Computed values

Formula	Symmetry	System	Theory	Remark	Surface energy [J/m2]
Fe<sub>5</sub>Si<sub>3</sub>(112)	I4/mcm	-	r²SCAN	-	1.83
Mg<sub>3</sub>Co<sub>2</sub>Ru(10-10)	P-3m1	-	GGA-PBEsol	-	1.05
Cu<sub>2</sub>GeSb<sub>2</sub>S<sub>6</sub>(101)	P-42c	-	r²SCAN+rVV10	-	0.41
C<sub>5</sub>H<sub>4</sub>(210)	I-42m	-	r²SCAN+rVV10	-	0.18
Rh<sub>2</sub>VIn(111)	Fm-3m	-	r²SCAN	-	1.85
Ca3LaCo4N4	P-42m	(112) surface	r²SCAN	-	1.32
Mn3Fe	Immm	(114) surface	r²SCAN	-	2.17
Fe<sub>3</sub>RhGe<sub>4</sub>(10-11)	R3	-	r²SCAN	-	1.18
As<sub>2</sub>PoSe<sub>2</sub>(01-12)	R-3m	-	r²SCAN+D4	-	0.34
NbV<sub>2</sub>C(041)	Cmcm	-	r²SCAN	-	2.92
Nb<sub>2</sub>V<sub>5</sub>O<sub>10</sub>(1-10)	P-1	-	r²SCAN	-	1.18
IrCuZn3	Cmmm	(100) surface	r²SCAN	-	1.54
Pd<sub>2</sub>CoSi(011)	Pnma	-	r²SCAN	-	1.63
AgGaS<sub>2</sub>(01-15)	R-3m	-	GGA-PBEsol	perhaps lowered by a distortion	0.31
Hf<sub>3</sub>O(01-12)	R-3c	-	GGA-PBEsol	-	2.26
AgNiO<sub>3</sub>(11-23)	R-3	-	r²SCAN	-	1.14
TaNbO4	Pc	(011) surface	r²SCAN	may be polar	1.27
Ti<sub>12</sub>Cr<sub>12</sub>C<sub>5</sub>(100)	F-43m	-	r²SCAN	-	2.39
BaNiSi<sub>2</sub>O<sub>6</sub>(001)	I4/mmm	NSP calculation	GGA-PBEsol	may be polar	1.37
Mn2NbSn	Fm-3m	(331) surface	r²SCAN+rVV10	-	1.74
Nb<sub>4</sub>GaC<sub>3</sub>(20-21)	P6<sub>3</sub>/mmc	-	r²SCAN	-	2.40
CsIO3	R3m	(10-14) surface	r²SCAN	-	0.28
Pt<sub>2</sub>Al<sub>3</sub>Si(110)	Pn-3m	-	r²SCAN	-	1.54
Fe<sub>2</sub>Co<sub>4</sub>AlGe(122)	Amm2	-	r²SCAN	-	2.29
ordered CrSeI<sub>0.5</sub>Br<sub>0.5</sub>(101)	Pm	-	r²SCAN+rVV10	may be polar	0.53
MnFeCo<sub>2</sub>(111)	Fm-3m	-	r²SCAN	-	2.79
LiCdBi(011)	Pnma	-	r²SCAN+D4	-	0.36
Ca2ScS3	P-3m1	(10-12) surface	r²SCAN	-	0.55
B2 TiCo(211)	Pm-3m	-	r²SCAN	-	2.64
TaMnFe<sub>3</sub>Ge(10-10)	P6<sub>3</sub>mc	-	r²SCAN+rVV10	-	2.51
B<sub>2</sub>S<sub>3</sub>(110)	I2<sub>1</sub>3	-	r²SCAN	may be polar	0.19
Y<sub>2</sub>Rh<sub>3</sub>AuHg<sub>2</sub>(100)	Pmmm	-	r²SCAN+rVV10	-	1.66